| formula | case | functional | shortest center-to-ligand W-C distance [Å] | longest W–C distance from the central atom to a ligand [Å] | W–N interatomic distance [Å] | smallest angle subtended at tungsten by two bonded carbon atoms [deg] | max. bond angle C-W-C [deg] | minimum bond angle θ(C–W–N) [deg] |
|---|---|---|---|---|---|---|---|---|
| gaseous W(CO)5(py)⁺ | doublet, cation of: pentacarbonyl(pyridine)tungsten | ωB97X-D3(BJ) | 2.064 | 2.096 | 2.235 | 85 | 179 | 91 |